DFT results

crystal; space group; case; method; remark; calculated largest spacing between adjacent energy levels near the Fermi level [eV]; calculated energy of the lowest unoccupied state relative to the highest occupied state [eV]
Cr2TiO4; C2/c; Nb substituting for Ti, 1 in 4; DFT-PBEsol; doubtful: it relaxed to a cell whose proportions differ from the given one's by over 8%; 0.324; 0.000